Compound, Space group, Method, Lowest optical phonon frequency at Γ (imaginary shown as negative) [cm^-1]
Au4In, "I4/m, No. 87", PET-OMat-S (machine-learned potential), 44.30
Ca2GeP2, Cmc21, GGA-PBEsol, 63.21
YScSb2, "Pmmn, No. 59", PET-MAD-S 1.6 (machine-learned potential), 56.17
CaZn3Al, "I4mm, No. 107", PET-MAD-S 1.6 (machine-learned potential), 61.07